Calculated properties

Ga7AlAs8 (space group F-43m), interstitial Mn, an ordered alloy by r2SCAN -> Bader charge of the Mn atom in charge state +2 0.92 e, Bader charge of the Mn atom in charge state +1 0.78 e
MgZn7Se8 (space group F-43m), Mn on Zn's site, an ordered alloy, on the 4b site with 4 Se neighbours at a mean 2.47 Å by r2SCAN -> Bader charge of the Mn atom in charge state 0 1.14 e